## PdNi3GeSi3 (R3), neutral Pd-on-Ni antisite, 32-atom cell
HSE06 results
remark: doubtful: the average over energy may be far from the value at the Fermi level itself, and can even change the other way
density of states within about 0.4 eV of the Fermi level: 0.276 states/eV per atom